{"formula": "tetragonal PdZr8", "sg": "I4/mmm", "xc": "hybrid DFT (HSE06)", "calculated band gap [eV]": 0.0}
{"formula": "monoclinic ThK2I5Br", "sg": "Cm", "xc": "HSE06+D3(BJ)", "calculated band gap [eV]": 4.2}